DFT results

When N on O's site in amorphous In-Zn oxide (In:Zn = 1:1) (at an O site originally bonded to Zn at 1.95 Å, In at 2.07 Å, Zn at 2.08 Å, In at 2.14 Å) is calculated with HISS (remark: a learned potential made the glass; not checked against measurements, and a related check on crystals missed; a single hole may be bound too weakly; one site in one model), the effective correlation energy U is 0.44 eV.

We ran HSE06 hybrid DFT on self-trapped holes (peroxide, charge state +2) in amorphous In-Zn-O (In:Zn = 5:1) (on atoms within a few Å of an O site at the top of the valence band, originally bonded to Zn at 1.97 Å, Zn at 1.98 Å, In at 2.18 Å, Zn at 2.19 Å, In at 2.61 Å) (remark: a learned potential made the glass; not checked against measurements, and a related check on crystals missed; a single hole may be bound too weakly; one site in one model) and found that its effective correlation energy U is -0.91 eV.